Ba2Au5Al5 in Amm2 by r2SCAN => net spin moment 0.00 μ_B/atom
calcium hydroxide in P21/c by r2SCAN+rVV10 => net spin moment 0.00 μ_B/atom
Na2TlAs5S9 in P1 by r2SCAN+rVV10 => net spin moment 0.00 μ_B/atom
ScGeSb in P4/nmm by r2SCAN => net spin moment 0.00 μ_B/atom
LaGeSbO6 in P312 by r2SCAN => net spin moment 0.00 μ_B/atom
Rb2PdO2 in I4/mmm by r2SCAN => net spin moment 0.00 μ_B/atom
BeAs2 in I41/amd by r2SCAN => net spin moment 0.00 μ_B/atom
CuZn3 in Pmm2 by r2SCAN => net spin moment 0.00 μ_B/atom
KCu2BeS3 in Pmm2 by r2SCAN => net spin moment 0.00 μ_B/atom
CaPbSn in R3m by r2SCAN => net spin moment 0.00 μ_B/atom
LaAcGa2O6 in Imm2 by r2SCAN => net spin moment 0.00 μ_B/atom
BaRhSn2Sb in I4mm by r2SCAN => net spin moment 0.00 μ_B/atom
AlSiCN in R3m by r2SCAN => net spin moment 0.00 μ_B/atom
aluminum tantalate in Cmmm by r2SCAN => net spin moment 0.00 μ_B/atom
lithium tetrafluoroaluminate in P21/c by PBEsol => net spin moment 0.00 μ_B/atom
Li2MgH4 in Pbam by r2SCAN => net spin moment 0.00 μ_B/atom
Li3NiCu2Al3 in P-62m by PBE => net spin moment 0.00 μ_B/atom
Cu2Zr5Te12 in P-3m1 by PBEsol => net spin moment 0.00 μ_B/atom
AuTe2Cl in Cmcm by rev-vdW-DF2 => net spin moment 0.00 μ_B/atom
Zr3Ru3As2Te in P-62m by r2SCAN => net spin moment 0.00 μ_B/atom
VRh in Cmmm by PBE => net spin moment 0.00 μ_B/atom
CaAuCl3 in P2/m by PBE0 => net spin moment 0.00 μ_B/atom
ordered BaZr0.25Ti0.75O3 in R3m by r2SCAN+rVV10 => net spin moment 0.00 μ_B/atom
ZrRu3C in Pm-3m by r2SCAN => net spin moment 0.00 μ_B/atom
LiDySiO4 in Pnma by r2SCAN (remark: 4f moments left out) => net spin moment 0.00 μ_B/atom
glaserite-type thallium molybdate by r2SCAN+rVV10 => net spin moment 0.00 μ_B/atom
Sc2ReOs3 in P63/mmc by PBEsol => net spin moment 0.00 μ_B/atom
LiGaCl4 in I-4 by r2SCAN+rVV10 => net spin moment 0.00 μ_B/atom
Li2B3N3Br2 in P321 by r2SCAN+rVV10 => net spin moment 0.00 μ_B/atom
Sr2ZnSi3 in Imm2 by r2SCAN => net spin moment 0.00 μ_B/atom
CsSrPSe2S2 in Pnma by r2SCAN+rVV10 => net spin moment 0.00 μ_B/atom
CdTc2O7S in P3m1 by r2SCAN => net spin moment 0.00 μ_B/atom